Computed values

crystal & symmetry & theory & volume [Å³ per atom] \\
\hline
AuSSeY & #35 & DFT-r2SCAN & 22.9 \\